monoclinic Ti₈LiPtCu₂ (space group C2/m, No. 12); WC (remark: doubtful: it includes the strain energy of another functional's geometry); energy of mixing from Ti4LiCu and Ti4PtCu in the Cmmm structure: -0.079 meV/atom